{"compound": "aqueous-phase attack of the OH⁻ ion that cleaves the Si–N bond of Si(OH)3-NH2 (a cluster representing silicon nitride)", "system": "2 further explicit waters, etchant at 1 mol/L, associative path", "method": "LC-ωPBE-D3(BJ)/SMD//B3LYP-D4", "remark": "this method missed its lab check", "Gibbs free energy of the reactant complex relative to the separated reactants at 25 °C [kJ/mol]": -0.3, "G_rel of the 1st TS (forming Si–O bond, 25 °C, zero at separated reactants) [kJ/mol]": 45.6, "relative Gibbs energy of intermediate 1 (adduct, 25 °C, separated reactants = 0) [kJ/mol]": 12.7, "G_rel of the 2nd TS (H transfer, 25 °C, reference: reactants at infinite separation) [kJ/mol]": 24.5, "Gibbs energy ΔG of the 2nd intermediate (addition complex) relative to the infinitely separated reactants at 25 °C [kJ/mol]": 1.2, "Gibbs energy ΔG of transition state 3 (hydrogen transfer step) with respect to infinitely separated reactants at 25 °C [kJ/mol]": 5.1}
{"compound": "the reaction Al(CH3)2I* → Al(CH3)2* + I* on Al-terminated D023-ZrAl3(110)", "method": "harmonic transition-state theory on rev-vdW-DF2", "remark": "this method missed its lab check on barriers", "log10 of the forward rate constant in s⁻¹ at 200 °C": 11.9, "log10 of the forward rate constant in s⁻¹ at 300 °C": 12.0, "log10 of the forward rate constant in s⁻¹ at 400 °C": 12.1, "log10 of the reverse reaction rate per site in s⁻¹ at unit coverages and 300 °C": 9.4, "reactive sticking coefficient at 300 °C (log10)": 0.0}
{"compound": "solid Ca(C9H23N3)(C2H12B2N)2 (C9H23N3 has SMILES CN(C)CCN(C)CCN(C)C, C2H12B2N has SMILES [BH3-][N+]([BH3-])(C)C)", "system": "molecular crystal, space group P21/c, 4 formula units per primitive cell, hypothetical packing copied from the Ba analogue", "method": "rev-vdW-DF2", "ρ [g/cm^3]": 1.002, "length of the unique-axis lattice vector [Å]": 17.919}
{"compound": "Ge on Ti's site in amorphous Ti42Si8N50", "system": "mean over sites", "method": "RPBE on r2SCAN geometries", "remark": "not checked against measurements; a learned potential made the glass", "energy of substitution with Ge and Ti chemical potentials taken from the bulk elements [eV]": 3.68}
{"compound": "a-InGaO (In:Ga = 1:5)", "system": "Ga atom (bonded to 4 O; 3.94 Å from the defect) at interstitial H (charge +1; as a hydroxyl; nearest metals Ga at 2.5 Å, Ga at 2.6 Å, In at 2.7 Å, Ga at 3.2 Å and Ga at 3.4 Å)", "method": "HSE06 on r2SCAN geometries", "remark": "such values missed their lab check; a learned potential made the glass; includes a lasting rearrangement of the glass", "C_Q (e²qQ/h) of ⁷¹Ga [MHz]": 26.1}
{"compound": "Si(001) surface with a 2×1 surface unit cell and Br termination", "system": "neutral Te atom on Si's site, 2.36 nm² cell", "method": "r2SCAN+rVV10", "mean Te–host bond length in the ninth atomic layer [Å]": 2.67, "average Te–host bond length in the top atomic layer with the site's Br removed [Å]": 2.64}
{"compound": "monoclinic hafnia", "space_group": "P2_1/c", "system": "Pd replacing Hf (Pd(Hf)), charge -3, spin 1/2, about C1 symmetry, nucleus: O with 2 Hf at 1.95 to 2.02 Å and 1 Pd at 2.15 Å, 2.15 Å from the atom with the most spin", "method": "DD-PBE0 on HSE06 geometries", "isotropic ¹⁷O hyperfine constant A_iso [MHz]": -56.5, "¹⁷O anisotropic HFCC A_aniso (A∥ = A_iso + 2A_aniso) [MHz]": -8.01, "nuclear quadrupole coupling constant of ¹⁷O [MHz]": -1.15, "net spin within the atom's Voronoi cell [electrons]": 0.053}
{"compound": "GaAs (gallium arsenide)", "system": "Zn-vacancy pair (Zn(Ga)–V(As)), net spin 0 μB at charge +2 and 1 μB at charge +1", "method": "HSE", "remark": "one charge is never the lowest (negative U)", "generalized coordinate change ΔQ, charge states +2/+1 [amu^½ Å]": 5.75, "max. atomic displacement, +2/+1 [Å]": 0.59}
{"compound": "Ti5Si3", "space_group": "P63/mcm", "system": "interstitial In", "method": "r²SCAN", "remark": "not checked against measurements; it pushes an atom of Si off its site", "solution energy of In relative to bulk In [eV]": 1.79}
{"compound": "N-decorated Σ9 (114)[1-10] symmetric tilt grain boundary in fcc Ir", "system": "interstitial, 3.19 solute atoms per nm²", "method": "LAK + Landauer transport", "remark": "the same calculation in r2SCAN missed its lab check on pure metals' clean boundaries; a lower structure may exist; may not be converged", "impurity-induced excess boundary resistance (resistance × area) [fΩ m²]": 0.071, "specific resistance [fΩ m²]": 0.641, "average reflection probability R [%]": 56.4, "Landauer conductance per unit area [×10¹⁵ S/m²]": 0.8809}
{"compound": "ScAl2", "space_group": "Fd-3m", "system": "freestanding [110]-oriented nanowire, 0.8 nm in diameter,, 15 atoms per repeat, as Al10Sc5, 300 K, current along the wire", "method": "r²SCAN", "remark": "not checked against measurements; magnetic here, unlike the bulk, perhaps spuriously; very sensitive to the Fermi level", "ballistic conductance [G₀]": 1.09, "ballistic conductance per unit area [×10¹⁵ S/m²]": 0.167, "area-normalized ballistic conductance relative to bulk": 0.306, "electrical conductivity normalized to the bulk value for the same constant relaxation time": 0.209, "percentage of ballistic conductance carried by majority-spin electrons [%]": 35}
{"compound": "amorphous InGaZnO4 (cooled at 270 K/ps)", "system": "O vacancy holding one H (charge 0; as H on metal; the missing O was bonded to 2 In, 1 Ga and 1 Zn; nearest metals Ga at 1.8 Å, Zn at 2.0 Å, In at 2.3 Å, In at 3.6 Å and In at 3.7 Å)", "method": "LAK on r2SCAN geometries", "remark": "not checked against measurements; a learned potential made the glass; this form is never the stable one in HSE06", "In, Ga and H hyperfine-induced ESR width (SD of the full spectrum about its centre) [mT]": 655.7, "standard deviation σ of the entire In, Ga and H hyperfine pattern in ESR after removing the nucleus with the largest contribution [mT]": 11.3, "spin PR (fraction of the ~170-atom supercell)": 0.032}
{"compound": "MgO (magnesium oxide)", "system": "Na-vacancy pair (Na(Mg)–V(Mg)), charge 0, spin 3/2, about Cs symmetry", "method": "r2SCAN on HSE06 geometries", "spin population summed over all Mg atoms [electrons]": -0.05, "spin population summed over all Na atoms [electrons]": 0.00, "spin population summed over all O atoms [electrons]": 3.05}
{"compound": "corundum (aluminum oxide)", "system": "Tc replacing Al (Tc(Al)), net spin 1 μB at charge -1 and 0 μB at charge -2", "method": "DD-r2SCAN + one-dimensional multiphonon theory with HSE06 coupling", "remark": "a lower electronic state was found; such values missed their lab check badly, and real capture can be far faster", "direct nonradiative multiphonon electron capture cross section at T = 300 K, initial charge state -1 [cm²]": 1.6e-19}
{"compound": "cubic diamond (carbon)", "system": "Mg-C pair (Mg(C)–C(i)), charge -2, C1 but nearly Cs symmetry, atom: the defect's C, with 4 C and 1 Mg as neighbours", "method": "r²SCAN", "remark": "the defect has a further local mode, which wasn't calculated", "largest principal self-force constant with all other atoms frozen [eV/Å²]": 55.8, "on-site IFC (intermediate axis, other atoms fixed) [eV/Å²]": 40.4, "self-force constant along the softest principal axis with the rest of the lattice frozen [eV/Å²]": 36.1}
{"compound": "fully H-covered Si(110) (one terminal H per top Si)", "system": "surface Si atom (bonded to 2 Si, and to 2 O of the adsorbate; 0.9 Å above the adsorbate-free surface's top heavy atom) beside intact adsorbed RuO4, coverage 0.80 per nm²", "method": "r2SCAN on r2SCAN+rVV10 geometries", "remark": "at best metastable, as a reacted form is lower; a bond of the surface opens", "net Bader charge of the silicon atom in the ground state [e]": 1.47, "Bader charge on core-ionised Si, counting the hole's positive charge [e]": 0.76}
{"compound": "bismuth solute at the Σ9 (221)[1-10] coincidence-site-lattice symmetric tilt boundary in bcc molybdenum", "system": "one solute atom per 0.89 nm²", "method": "GGA-PBEsol", "remark": "only its sign in r2SCAN was checked against measurements", "Δ(2γ_int) per solute atom in the Rice-Wang model, solute in the as-cleaved position (negative = embrittling) [eV]": -1.91}
{"compound": "a-GaZnO (Ga:Zn = 5:1)", "system": "O atom (bonded to 1 Ga and 2 Zn at 1.82 to 1.94 Å), defect-free, quenched sample 6", "method": "LAK on r2SCAN geometries", "remark": "such values missed their lab check; a learned potential made the glass", "¹⁷O NMR quadrupolar coupling parameter C_Q [MHz]": 4.52}
{"compound": "tetragonal rutile tin dioxide", "system": "Ag replacing Sn (Ag(Sn)), charge -1, spin 1, about D2h symmetry, nucleus: Sn with 6 O at 2.02 to 2.08 Å, 3.19 Å from the atom with the most spin, mean of 2 alike", "method": "PBEsol on HSE06 geometries", "remark": "the isotropic part lacks core polarization", "isotropic ¹¹⁹Sn hyperfine coupling constant A_iso [MHz]": 88.9, "A_dip(¹¹⁹Sn) (A∥ = A_iso + 2A_dip) [MHz]": -3.19}
{"compound": "amorphous CaMgSi2O6", "system": "reaction Ca-O + NH3 → Ca-NH2 + H-O of one molecule with one Ca-O bond, at one 2.44 Å bond picked as typical, with the attacked Ca bonded to 5 O, and the leaving O to 1 Si, 1 Mg and 2 Ca at angles of 90°, 95° and 123° to the bond", "method": "PBE0-D3(BJ) on r2SCAN+rVV10 geometries", "remark": "barely checked against measurements; a learned potential made the glass; other bonds change too; probably about 0.2 eV too low, to judge by coupled cluster on molecules; the search is unsure in glasses with a metal; a higher saddle may lie on the way", "transition state energy ETS (referenced to the free gas and pristine glass) [eV]": 2.17, "transition-state energy above the molecule's lowest state beside the bond [eV]": 1.89}
{"compound": "the gas-phase ligand exchange Mo((CH3)3CN)2(N(CH3)2)2 + SiH2Cl2 → Mo((CH3)3CN)2(N(CH3)2)Cl + SiH2ClN(CH3)2", "method": "PBE0-D3(BJ)//ωB97X-D3(BJ)", "remark": "not checked against measurements", "ΔH_rxn at 298 K [kJ/mol]": -55.9}
{"compound": "amorphous SiO2 with one OH group per six Si atoms (Si36O75H6 model)", "system": "reaction Si-OH + H2S → Si-SH + H2O of one molecule with one Si-OH bond, at one 1.61 Å bond picked for a low transition state, with the attacked Si bonded to 4 O, and the leaving O to 1 H and 1 Si at an angle of 119° to the bond", "method": "r2SCAN+rVV10", "remark": "this method missed its lab check on reaction energies; the glass is a bond-switching model", "Gibbs energy of reaction ΔrG (25 °C, by-product as a free gas, all partial pressures 1 bar) [eV]": 0.70, "Gibbs energy of reaction ΔrG (400 °C, by-product as a free gas, all partial pressures 1 bar) [eV]": 0.69, "Gibbs energy of reaction ΔrG (900 °C, by-product as a free gas, all partial pressures 1 bar) [eV]": 0.68}
{"compound": "W in place of Sc at the Al3Sc(111) / TaN(0001) (WC-type, N-terminated) coincidence interface", "system": "one solute atom per 0.87 nm², matched at 1:4 surface cells, rotated by 0°, TaN strained by -1.6% and -1.6%", "method": "GGA-PBEsol", "remark": "the same calculation in r2SCAN missed its lab check; an idealized interface, with no sites tried inside the TaN; the conductor would break within itself first; the fracture surfaces are metastable", "change in Griffith work of interfacial separation per solute atom (Rice-Wang, negative if embrittling), solute on the Al3Sc fracture surface [eV]": -0.68}
{"compound": "reactant complex of the gas-phase oxidative addition Rh(EtCp)(CO) + SiH2Cl2 → Rh(SiH2Cl)(EtCp)Cl(CO)", "system": "singlet", "method": "PW6B95-D3(BJ)//ωB97X-D3(BJ)", "remark": "not checked against measurements", "enthalpy at 298 K with respect to the infinitely separated reactants [kJ/mol]": -70.7}
{"compound": "Ru(acac)3* → Ru(acac)2* + acac* on Al-precovered Ru(10-15) (5.9 Al/nm²)", "system": "1.69 nm² cell, acac: acetylacetonate", "method": "r2SCAN+rVV10//rev-vdW-DF2", "remark": "the same calculation in rev-vdW-DF2 missed its lab check on clean surfaces' barriers; a lower path, on which other bonds change too, may exist; the clean surface was searched harder than the layer; it binds differently on the clean surface", "transition-state destabilization relative to the clean surface, both energies referenced to the gas (positive = less stable) [eV]": 4.19}
{"compound": "amorphous In-Ga-Zn oxide (In:Ga:Zn = 1:3:6)", "system": "O atom (neighbours Zn at 1.95 Å (which has 4 O), Zn at 1.97 Å (4 O), In at 2.14 Å (5 O), In at 2.28 Å (4 O); 3.15 Å from the defect) at an O vacancy (charge 0; the missing O was bonded to 3 In and 1 Zn; nearest metals In at 2.0 Å, Zn at 2.4 Å, In at 2.5 Å, In at 2.5 Å and In at 3.0 Å)", "method": "HSE06 on r2SCAN geometries", "remark": "such values missed their lab check; a learned potential made the glass; it may ionize in a larger cell", "¹⁷O NMR quadrupolar coupling parameter C_Q [MHz]": 2.26, "asymmetry parameter of the nuclear quadrupole interaction": 0.29}
{"compound": "gaseous MnCp(CO)2(N2)", "system": "name: dicarbonyl(cyclopentadienyl)(dinitrogen)manganese", "method": "PBE0-D3(BJ)//ωB97X-D3(BJ)", "remark": "not checked against measurements; the double hybrid and the other functionals disagree", "adiabatic ionization potential [eV]": 7.18, "adiabatic EA (anion relaxes to weakly associated fragments) [eV]": 0.52}
{"compound": "bare anatase TiO2(101)", "system": "F atom (bonded to Ti of the surface; F-surface Ti 1.77 Å) of reacted XeF2 (split into Xe (with no bond to the surface) and 2 × F (on Ti)), coverage 0.86 per nm²", "method": "PBEsol ΔSCF on r2SCAN+rVV10 geometries", "remark": "not checked against measurements; other products may be lower", "EB(F 1s) − EB(F 1s, F bonded to Xe in XeF2 gas) [eV]": -2.15}
{"compound": "H in place of one Si atom in the top plane of the Si-terminated IrSi(011) surface", "system": "axes b < a < c, H sits at the side of the vacancy, whose formation is included", "method": "BEEF-vdW on rescaled rev-vdW-DF2 geometries", "remark": "the same calculation in rev-vdW-DF2 missed its lab check on pure metals", "substitutional energy of H in place of Si (H from ½ H2 gas, Si to bulk Si) [eV]": 1.65}
{"compound": "a-InZnO (In:Zn = 1:2)", "system": "Zn atom (bonded to 3 O; to 4 O without the defect; 2.04 Å from the defect) at an O vacancy (charge 0; the missing O was bonded to 5 Zn; nearest metals Zn at 1.7 Å, Zn at 1.8 Å, Zn at 2.0 Å, Zn at 2.1 Å and Zn at 2.5 Å)", "method": "LAK on r2SCAN geometries", "remark": "such values missed their lab check; a learned potential made the glass; it may ionize in a larger cell", "C_Q(⁶⁷Zn) [MHz]": 27.9}
{"compound": "clean Ta(110) single-crystal surface", "system": "ordered monolayer of the thiol C6H5F9S (R-SH → RS* + ½ H2, R = 1H,1H,2H,2H-perfluorohexyl), 3.72 molecules per nm², 2 per cell", "method": "optB88-vdW on rev-vdW-DF2 geometries", "remark": "not checked against measurements; noisy by about 0.05 eV", "substrate workfunction (WF) before SAM deposition [eV]": 4.99}
{"compound": "the reaction Rh(CH2CHCH2)(CO)2* → Rh(CH2CHCH2)(CO)* + CO* on Si-terminated MnP-type RhSi(011) (axes b < a < c) precovered with 3.8 CH2CHCH2 per nm²", "system": "1.58 nm² cell", "method": "harmonic transition-state theory on optB88-vdW//rev-vdW-DF2", "remark": "the same calculation in rev-vdW-DF2 missed its lab check on clean surfaces' barriers; the layer has a lower arrangement that the search missed; the layer rearranges into a higher form than its reference, and a lower one may exist; any barrier to entering the layer is left out; may be too fast, as any rise to the separated fragments isn't counted", "log10(sr) at 300 °C, with sr the reactive sticking coefficient without blocking by the layer": 0.0}